Simulation summary

Compound; Case; Theory; Remark; E_int at R = 0.5 Å [eV]; E_int at R = 0.6 Å [eV]; E_int at R = 0.7 Å [eV]; E_int at R = 0.8 Å [eV]; E_int at R = 0.9 Å [eV]; E_int at R = 1 Å [eV]
isolated neutral Ne–Rb diatomic system; lowest electronic state found, relative to the separated-atom limit; scalar-relativistic LDA; not checked against measurements; 776.3; 455.6; 268.7; 161.0; 100.6; 65.85